Computed values

Task: estimate the r²SCAN result for orthorhombic Nb4AlC2 in Cmcm.
Answer: energy of formation -0.6 eV/atom